First-principles data

Compound  Symmetry  Case  Method  Remark  Result
monoclinic HfO₂  No. 14  Sc–F complex (Sc(Hf)–Fᵢ)  DFT-HSE06  the host may rearrange around Sc_Hf–F_i(-1); Sc_Hf–F_i can rearrange into a lower defect  net spin magnetic moment m_s at defect charge -1 1 μB
zinc-blende GaAs  F-43m  B on Ga's site next to N on As's site  DFT-HSE06  -  net spin magnetic moment m_s at defect charge 0 0 μB
HfO₄Zr  No. 7  Sc–Ta complex (Sc(Hf)–Ta(Hf)), compositionally ordered alloy  DFT-HSE06  some electrons of Sc_Hf–Ta_Hf(-4) may be the host's own  net spin magnetic moment m_s at defect charge -4 0 μB
α-quartz O₂Si  No. 154  C–vacancy complex (C(O)–V(O))  DFT-HSE06  the host may rearrange around C_O–v_O(+4); C_O–v_O(+4) may not be converged  net spin magnetic moment m_s at defect charge +4 0 μB